2H-filled V_O in a-InGaZnO$_{4}$ (cooled at 3 K/ps), Fermi level at the conduction band minimum (CBM), statistics over 8 possible electron trap sites; HISS (remark: a learned potential made the glass; not checked against measurements); proportion of sites with equilibrium charge state +2: 88 %; proportion of sites with equilibrium charge state 0: 12 %